Calculated properties

HfNbAlC (P-3m1)
functional: r2SCAN
bulk modulus: 162 GPa

Mg(NO₃)₂ (Pa-3)
functional: HSE06
volume: 12 Å³ per atom

Sr₄Zn₃Al (Pmm2)
functional: r2SCAN
shear modulus: 13 GPa
Young's modulus: 33 GPa

Zr₃ZnN (Cmcm)
functional: LDA
shear modulus: 83 GPa
Young's modulus: 210 GPa